DFT results

We ran PBEsol + SOC + Landauer transport on Mg at the (114)[11̄0] Σ9 STGB of bcc W (dopant on W site, 1.17 dopant atoms/nm²) (remark: the same calculation in r2SCAN missed its lab check on pure metals' clean boundaries; may not be converged) and found that its excess specific resistance relative to the clean boundary is 0.010 fΩ m², its RA is 1.61 fΩ m², its average probability of electron reflection is 56.5 % and its specific Landauer conductance (per unit area) is 0.3510 ×10¹⁵ S/m². We ran PBEsol + Landauer transport on the F impurity in a Σ3 [11̄0](112) symmetric tilt boundary of FCC Cu (dopant on Cu site, 1.6 dopant atoms/nm²) (remark: the same calculation in r2SCAN missed its lab check on pure metals' clean boundaries; may not be converged) and found that its excess specific resistance relative to the clean boundary is 0.149 fΩ m², its RA is 0.253 fΩ m², its average probability of electron reflection is 22.2 % and its specific Landauer conductance (per unit area) is 0.8771 ×10¹⁵ S/m². We ran PBEsol + SOC + Landauer transport on Mo solute at the fcc Ir Σ5 (001) twist boundary (dopant on Ir site, 2.71 dopant atoms/nm²) (remark: the same calculation in r2SCAN missed its lab check on pure metals' clean boundaries; may not be converged) and found that its excess specific resistance relative to the clean boundary is 0.115 fΩ m², its RA is 0.727 fΩ m², its average probability of electron reflection is 58.3 % and its specific Landauer conductance (per unit area) is 0.8021 ×10¹⁵ S/m².